cubic SrVO₃, spin-polarized, FM
functional: DFT-PBEsol
remark: doubtful
net magnetization: 0.04 Bohr magnetons per atom

SnTe (tin telluride), free-standing 2D crystal
functional: HSE06@PBE
remark: doubtful: the k-points may have missed a band edge, or a crossing of bands
ionization energy: 4.06 eV

InAlAsSb [P3m1], -3% uniaxial deformation along [112̄0], cell otherwise fixed
functional: PBEsol+D3
electronic density of states near the Fermi level (within about 0.2 eV): 0.051 states/eV per atom

intermetallic Mn₂AuAl [Pmmm], +0.75% isotropic strain within the (001) plane
functional: DFT-PBEsol
longest Au–X distance (X = first-shell neighbor): 2.823 Å
strain perpendicular to the (001) plane: -0.524 %

MgSnGe₂Sb₄ [Cm], +1.5% uniaxial strain parallel to [010]
functional: DFT-PBE
volume per atom: 28.1 Å³ per atom

Sr₂ZrRuO₆ (strontium zirconium ruthenium oxide) [P4/mbm]
functional: optB88-vdW
electronic density of states near the Fermi level (within about 0.4 eV): 0.429 states/eV per atom

WMoSSe₃ [P3m1]
functional: MS2
remark: doubtful: it includes the strain energy of another functional's geometry
formation energy from the elements: -0.67 eV atom⁻¹

Y2GeSiO7 [Cm], -1.5% uniaxial strain along [001]
functional: DFT (LDA)
electron band mass: 0.48 m0